[r2SCAN] orthorhombic InAlAsSb (Pmm2), -1.2% [010] uniaxial strain (remark: without LO-TO splitting): ω_max(Γ) = 344 1/cm
[PBEsol] tetragonal Au₅GeSb (P4/mmm) (remark: without LO-TO splitting): ω_max(Γ) = 171 1/cm